Calculated properties

tetragonal (P42/nmc) ZrO2 with Ga on 6.25% of the cation sites and compensating vacancies on 1.56% of the O sites, clamped to the polar phase's (111) plane at -1% biaxial strain, in its own lowest orientation, one quasi-random Zr30Ga2O63 cell / r2SCAN+rVV10 / average bond length lav of Zr 2.145 angstrom
monoclinic HfO2 (P21/c), Sr on Hf's site next to interstitial Li, charge -1, atom: O with 1 Li at 1.92 Å, 3 Hf at 2.15 to 2.24 Å and 1 Sr at 2.51 Å, 1.9 Å from the defect / r2SCAN ΔSCF (remark: such values missed their lab check) / ΔEB(O 1s) relative to the same site in the perfect lattice -0.49 eV / O 1s BE shift referenced to the mean over O sites in the pristine host -0.24 eV / initial-state O 1s binding-energy shift with respect to the corresponding site in the pristine crystal -0.50 eV / screening contribution to the O 1s binding-energy shift with respect to the corresponding site in the pristine crystal 0.01 eV
HfSiO4 (I41/amd), F on O's site next to Ti on Hf's site, charge -1, spin 1, about Cs symmetry, nucleus: Si with 4 O at 1.60 to 1.63 Å, 3.51 Å from the atom with the most spin / DD-PBE0 on HSE06 geometries (remark: the isotropic part lacks core polarization) / Fermi-contact hyperfine coupling a for silicon-29 -3.30 MHz / silicon-29 dipolar hyperfine coupling constant (A∥ − A_iso)/2 -0.37 MHz
polar o-Hf₀.₅Zr₀.₅O₂ with 12.5% of the cations replaced by Sc and 3.12% of the O sites left vacant as compensation, clamped to the polar phase's (111) plane at 0% biaxial strain, in its own lowest orientation, one quasi-random Hf14Zr14Sc4O62 cell / HSE06 on r2SCAN+rVV10 geometries (remark: not checked against measurements) / shift of the highest occupied level from its position in the polar Pca2_1 film, using anion alignment 0.00 eV / CBM position referenced to the CBM of the polar Pca21 film, using anion alignment 0.00 eV
aluminium antimonide (F4̄3m, #216), N-on-Sb substitution, neutral / PBEsol (partly with r2SCAN force constants) + T-matrix (remark: not checked against measurements) / lowest phonon resonance frequency (sharp or broad resonance) in the scattering phase shifts 2.8 THz
gaseous SiI(NMe2)3, name: tris(dimethylamino)iodosilane / binary-encounter-Bethe (BEB) theory on G0W0 levels//ωB97X-D3(BJ) (remark: not checked against measurements) / total electron ionization cross section at 70 eV 34.6 Å² / total electron ionization cross section at 100 eV 33.1 Å² / total electron ionization cross section at 200 eV 25.7 Å² / total electron ionization cross section at 500 eV 14.8 Å² / total electron ionization cross section at 1000 eV 8.90 Å²
a-InGaZnO (In:Ga:Zn = 1:2:1), O atom (bonded to 1 In and 2 Ga; 3.77 Å from the defect) at an O vacancy (charge +2; the missing O was bonded to 1 In and 2 Ga; nearest metals Ga at 2.0 Å, In at 2.4 Å, Ga at 3.0 Å, Ga at 3.1 Å and Ga at 3.2 Å) / LAK on r2SCAN geometries (remark: such values missed their lab check; a learned potential made the glass) / NQCC C_Q for ¹⁷O 3.98 MHz
a-InGaZnO (In:Ga:Zn = 10:1:1), O atom (bonded to 1 In, 1 Ga and 1 Zn; 3.82 Å from the defect) at an O vacancy with one H 2.3 Å away (charge -1; as H on metal; the missing O was bonded to 3 In; the metals nearest to the vacant site are In at 1.5 Å, In at 1.9 Å, In at 2.3 Å, In at 3.1 Å and In at 3.5 Å) / HSE06 on r2SCAN geometries (remark: such values missed their lab check; a learned potential made the glass; it may ionize in a larger cell; metals trap two of the electrons, and in HSE06 such forms are almost never as stable as charge +1) / NQCC C_Q for ¹⁷O 5.22 MHz
(1̄11) surface of monoclinic ZrO₂, hydroxylated with 4.5 bridging OH per nm², reaction O-H* + ZnEt2 → O-ZnEt* + C2H6 (first ligand exchange), 1.33 nm² cell / transition-state theory on rev-vdW-DF2//r2SCAN+rVV10 (remark: r2SCAN+rVV10 missed its lab check on barriers; a higher saddle may lie on the way; a lower path may exist) / log10 k for the surface reaction of the adsorbed reactant (k in s⁻¹, 100 °C) -0.8 / log10 k for the surface reaction of the adsorbed reactant (k in s⁻¹, 200 °C) 2.0 / log10 k for the surface reaction of the adsorbed reactant (k in s⁻¹, 300 °C) 3.8 / log10 k for the surface reaction of the adsorbed reactant (k in s⁻¹, 400 °C) 5.0
a-InGaO (In:Ga = 1:1), Ga atom (bonded to 3 O and 1 H; to 4 O without the defect; 1.76 Å from the defect) at an O vacancy holding one H (charge +1; as H on metal; the missing O was bonded to 1 In and 2 Ga; nearest metals Ga at 1.9 Å, Ga at 1.9 Å, In at 2.4 Å, In at 3.4 Å and Ga at 3.5 Å) / r²SCAN (remark: not checked against measurements; a learned potential made the glass; without the cell's charged background, about 0.2 eV higher per unit of positive charge; with the core hole its sign may differ) / Ga 1s binding energy shift without final-state effects, relative to the Ga average in the defect-free film 0.95 eV / initial-state gallium 1s core-electron binding energy minus that of the same atom without the defect 0.82 eV
dissociation of adsorbed SiH₃Cl into adsorbed SiH₂Cl and adsorbed H on the Si-terminated (011) surface of IrSi (b < a < c setting) precovered with 5.1 F per nm², 1.57 nm² cell / harmonic transition-state theory on rev-vdW-DF2 (remark: this method missed its lab check on clean surfaces' barriers; it may split as it lands) / log10 kf(200 °C) in s⁻¹ 11.2 / log10 kf(300 °C) in s⁻¹ 11.3 / log10 kf(400 °C) in s⁻¹ 11.4
a-InGaO (In:Ga = 1:5), H atom (neighbours Ga at 1.66 Å (which has 4 O), Ga at 1.99 Å (4 O); nearest O at 2.37 and 2.43 Å) at an O vacancy holding one H (charge 0; as H on metal; the missing O was bonded to 4 Ga; nearest metals Ga at 1.9 Å, Ga at 2.1 Å, Ga at 2.5 Å, Ga at 2.5 Å and Ga at 2.6 Å) / LAK on r2SCAN geometries (remark: not checked against measurements; a learned potential made the glass; it may ionize in a larger cell; this form is never the stable one in HSE06) / one-third of the trace of the ¹H hyperfine tensor 91 MHz / principal value of A(¹H) with the smallest magnitude 87.0 MHz / principal value of A(¹H) with the second-largest magnitude 88.0 MHz / principal ¹H hyperfine coupling constant of greatest magnitude 97.0 MHz
Si(100)-(2×1) with the dangling bond of every dimer atom saturated by one H, C atom (in C9H17N2Zr; bonded to 3 H and N; one of 4 alike) of the adsorbed product of the step Si-H* + ZrCp(NMe2)3 → Si-Zr(C5H5)(NMe2)2* + HNMe2, coverage 0.85 per nm² / PBEsol ΔSCF on r2SCAN+rVV10 geometries (remark: its lab check passed, but had no case like this; the product may have lower forms) / C 1s binding energy (referenced to the vacuum level of the adsorbate-free surface, calibrated to one measured line) 290.52 eV
wurtzite AlN with Mg on 8.33% of the cation sites and Ti on 8.33% of the cation sites, (0001) film at -1% biaxial strain, one quasi-random Al40Mg4Ti4N48 cell, uniform polarization reversal through the layered hexagonal structure / r2SCAN+rVV10 (remark: not checked against measurements) / polarisation switching barrier 395.1 meV per formula unit / energy of the switched state relative to the initial state, with the dopant sites unchanged 5.8 meV per formula unit / half of the polarisation reversal 2P_s along the c-axis 134.2 μC/cm2
single Bi atom adsorbed at the B step edge (triangular microfacet) of Rh(111) / RPBE (remark: the same calculation in r2SCAN+rVV10 missed its lab check on barriers) / hopping activation energy on the upper side of the step, on the terrace 0.174 eV / step-edge diffusion barrier (hopping along the step's foot) 0.492 eV / step-edge crossing barrier for a downward hop, referenced to the adatom at the upper edge 0.588 eV / saddle-point energy for hopping down the step relative to the terrace-diffusion saddle point 0.507 eV / downhill exchange barrier at the step, from the upper edge 0.597 eV / EES (exchange), descent saddle relative to terrace saddle 0.516 eV
hafnium zirconate (Pc, #7), complex formed by a Ti-on-Hf substitution and a N-on-O substitution, polar orthorhombic phase, Hf and Zr in alternate (001) planes, charge +3, on the O site with 2 Hf at 2.04 to 2.13 Å and 1 Zr at 2.17 Å / r²SCAN (remark: such values missed their lab check, which had only other elements) / Hf 4f binding energy shift relative to defect-free bulk in the initial-state approximation (single atom 2.9 Å from the defect centre) 0.43 eV / Zr 3d binding energy shift relative to defect-free bulk in the initial-state approximation (single atom 3.0 Å from the defect centre) 0.53 eV
β-gallium sesquioxide (C2/m, #12), K-on-Ga substitution, charge +1, spin 3/2, on the Ga site with 4 O at a mean 1.84 Å, about C1 symmetry, nucleus: O with 2 Ga at 1.87 to 1.94 Å and 1 K at 2.35 Å, 3.84 Å from the atom with the most spin / HSE06 (remark: a lower, rearranged state exists) / integrated p spin density inside the atomic PAW sphere 0.613 electrons
wurtzite gallium mononitride, complex formed by an In-on-Ga substitution and a B-on-Ga substitution, charge 0, C1 symmetry, local vibrational mode: the 2nd highest of 7 found about its light atoms / r²SCAN (remark: the defect has a further local mode, which wasn't calculated; may lie within the host's longitudinal optical band) / fraction of the mode's kinetic energy localized on the defect's B atom 0.34 / squared amplitude of the normalised mass-weighted eigenvector on one N atom at a distance of 1.69 Å from the defect B 0.13 / squared amplitude of the normalised mass-weighted eigenvector on one N atom at a distance of 1.62 Å from the defect B 0.11 / squared amplitude of the normalised mass-weighted eigenvector on one N atom at a distance of 1.64 Å from the defect B 0.07 / squared amplitude of the normalised mass-weighted eigenvector on one N atom at a distance of 1.68 Å from the defect B 0.03 / angle between the c axis and the displacement of the defect B atom 83 degrees
the reaction SiH3N(CH3)2* → N(CH3)2* + SiH3* on Si-terminated tetragonal MoSi2(112) precovered with 14.5 F per nm², 1.24 nm² cell / RPBE//rev-vdW-DF2 (remark: the layer has a lower arrangement that the search missed; the barrier may be too high, as the path starts above the reactants' lowest state; the surface itself rearranges; the layer rearranges into a higher form than its reference, and a lower one may exist; may include a further rebuilding of the surface) / Ea,app (from the gas-phase reactant) 4.07 eV / change in apparent activation energy relative to the clean surface, both measured from the gas phase 3.88 eV
surface decomposition of SiClI₂* to SiI₂* + Cl* on the Si termination of Mo₅Si₃(110) / r2SCAN+rVV10//rev-vdW-DF2 (remark: the same calculation in rev-vdW-DF2 missed its lab check) / barrier height from the adsorbed reactant to the transition state 0.44 eV
Zn₂SnO₄ (P₄₁₂₂) with In at 1.5×10²¹ cm⁻³ on 6.25% of Zn sites, periodic array of neutral dopants, site beside 6 O, at the undoped r2SCAN lattice, site symmetry 2, no spin-orbit coupling / r²SCAN (remark: the same calculation in HSE06 missed its lab check; another form is close in energy, and other methods may prefer it) / optical effective mass along the c axis (undoped host, rigid bands, same electron concentration) 0.465 mₑ / optical effective mass perpendicular to the c axis (undoped host, rigid bands, same electron concentration) 0.474 mₑ
Ni2Al3 (P-3m1), free-standing 0.8 nm thick (11-20) film, 4 atomic layers / RPBE on rescaled r2SCAN geometries (remark: not checked against measurements) / energy per atom relative to the bulk crystal at 0 K 0.330 eV/atom / excess energy per unit nominal surface area at 0 K 1.51 J m⁻²
VN (Fm-3m), in shear on (001) along [110], other stresses relaxed / r²SCAN (remark: in r2SCAN the structure is unstable, or nearly so, even before it's strained; run without spin, though a magnetic state lies lower at the highest stress) / length of the most stretched V–N bond at 38.5% shear strain 2.287 angstrom / length of the most stretched V–N bond at 40.2% shear strain 2.317 angstrom / length of the most stretched V–N bond at 42% shear strain 2.485 angstrom
β-Si₃N₄(0001) surface with 6.0 NH₂/nm² and 6.0 NH/nm², reaction N-Ta(NMe2)4* + N2H4 → N-Ta(NMe2)3(NHNH2)* + HNMe2 (co-reactant's ligand exchange; following N-H* + Ta(NMe2)5 → N-Ta(NMe2)4* + HNMe2; the grafted Ta is bonded to one NH of the surface), 1.50 nm² cell / RPBE//r2SCAN+rVV10 (remark: not checked against measurements) / reactant adsorption energy (negative if bound) 0.19 eV / overall reaction energy ΔE (isolated reactants → isolated products) 0.31 eV / reaction energy from separated reactants to separated products at the most favorable site found -0.67 eV / net energy change for adsorption plus surface reaction, starting from separated reactants and excluding product desorption 1.27 eV / energy required to desorb the gaseous product -0.96 eV